Simulation summary

Crystal & Space group & Method & Result \\
\hline
TiTeS & P21/m & r2SCAN+rVV10 & nearest-neighbour bond length d(Ti–S) 2.39 Å; nearest-neighbour bond length d(Ti–Te) 2.79 Å \\
Ti$_3$PdN & Imma & r2SCAN & nearest-neighbour bond length d(Ti–N) 2.06 Å; nearest-neighbour bond length d(Ti–Pd) 2.57 Å \\
CsTlGa2I8 & P-3 & r2SCAN+rVV10 & nearest-neighbour bond length d(Ga–I) 2.55 Å; nearest-neighbour bond length d(Tl–I) 3.43 Å; nearest-neighbour bond length d(Cs–I) 4.28 Å \\
ZrFeRu$_2$C & P4/mmm & r2SCAN & nearest-neighbour bond length d(Fe–C) 1.95 Å; nearest-neighbour bond length d(Ru–C) 2.04 Å; nearest-neighbour bond length d(Zr–Ru) 2.82 Å \\
BaRh2In2 & P4/nmm & r2SCAN & nearest-neighbour bond length d(Rh–In) 2.68 Å; nearest-neighbour bond length d(Ba–Rh) 3.42 Å \\
Ce2Rh6H & Fm-3m & r2SCAN & nearest-neighbour bond length d(Rh–H) 2.04 Å; nearest-neighbour bond length d(Ce–Rh) 2.87 Å \\
MgAu$_4$Al & C2/m & r2SCAN & nearest-neighbour bond length d(Au–Al) 2.64 Å; nearest-neighbour bond length d(Mg–Au) 2.79 Å \\
La$_3$Ru$_8$B$_6$ & Fmmm & r2SCAN & nearest-neighbour bond length d(Ru–B) 2.13 Å; nearest-neighbour bond length d(La–B) 3.06 Å; nearest-neighbour bond length d(La–Ru) 3.06 Å \\